DFT results

Calculations on zircon-type LuVO4 [I41/amd] with r2SCAN+rVV10 yield a formation energy of -3.29 eV atom⁻¹.
With r2SCAN+rVV10, we obtain for Na2MgCl4 [Pbam] a formation energy of -2.18 eV atom⁻¹.
Calculations on defect chalcopyrite cadmium gallium telluride [I-4] with DFT-HSE06 yield a formation energy of -0.49 eV atom⁻¹.
With HSE06+D3, we obtain for CuIn2PSe2 [I-4m2] a formation energy of -0.45 eV atom⁻¹.